Simulation summary

RbNaO (space group P4/nmm) | DFT-PBEsol | E_form -1.09 eV per atom
dicalcium stannide (Ca2Sn) (space group P-62m) | DFT-r2SCAN | E_form -0.74 eV per atom
KZnBi (space group P63/mmc) | DFT-r2SCAN | E_form -0.39 eV per atom
Mn2Ni3As3 (space group P63/mcm) | DFT-r2SCAN | E_form -0.25 eV per atom
GeSO3F4 (space group C2) | DFT-r2SCAN | E_form -1.94 eV per atom
Li2MgBeH6 (space group P-1) | DFT-r2SCAN | E_form -0.28 eV per atom
U6Ni (space group I4/mcm) | DFT-PBE | E_form -0.02 eV per atom
aluminium metaborate (AlB3O6) (space group I4_1md) | DFT-PBE | E_form -2.39 eV per atom
V4CoOsBe2 (space group Pm) | DFT-r2SCAN | E_form -0.20 eV per atom
KHg2 (space group P6/mmm) | DFT-r2SCAN | E_form -0.28 eV per atom; vs lab value: KHg2 (Imma): formation enthalpy -20 kcal/mol (298 K)
LaCrN2 (space group P4/mmm) | DFT-PBE | E_form -0.91 eV per atom
SnTaOF5 (space group P-1) | r2SCAN+rVV10 | E_form -3.05 eV per atom
Mn3Ni8ZnAl4 (space group P4/mmm) | DFT-r2SCAN | E_form -0.48 eV per atom
NaAcRe2O6 (space group Cmcm) | DFT-r2SCAN | E_form -2.18 eV per atom
Na2CdS2 (space group P-4m2) | DFT-r2SCAN | E_form -1.05 eV per atom
CoTcCl6 (space group P2/m) | r2SCAN+U+rVV10 | E_form -0.99 eV per atom
Cs2BiCl5 (space group Cmcm) | r2SCAN+rVV10 | E_form -1.85 eV per atom
Na2Fe3Cl8 (space group R3m) | DFT-PBE | E_form -1.08 eV per atom
FeHfO3 (space group Pnma) | r2SCAN+U | E_form -2.84 eV per atom
Cs4P2O7 (space group Cm) | DFT-r2SCAN | E_form -2.38 eV per atom
LaFeGe3 (space group I4mm) | DFT-r2SCAN | E_form -0.45 eV per atom
CaRuP (space group P4/nmm) | DFT-r2SCAN | E_form -0.93 eV per atom
Y3NiAl3Si2 (space group P-62m) | DFT-PBE | E_form -0.73 eV per atom
Li2BaSi2 (space group I4/mmm) | DFT-PBE | E_form -0.30 eV per atom